Sr2Bi3 (Immm, No. 71) by r²SCAN+rVV10 -> R at λ = 450 nm 52 %, R at λ = 550 nm 54 %, R at λ = 633 nm 52 %, R at λ = 650 nm 50 %
TlInPo2 (I4/mcm) by r²SCAN shifted to the HSE06 gap + spin-orbit coupling -> n(E ⊥ c) at 589 nm 3.59, refractive index nc at 589 nm 3.96
MgCoCr4O8 (F-43m, No. 216) by r²SCAN+U -> ΔHf -2.4 eV per atom
LaPd2H3 (Cc, No. 9) by DFT (r2SCAN) -> electron occupation of the 1s subshell per hydrogen atom 1.2, occupied H 1s band center relative to the valence band maximum -5.06 eV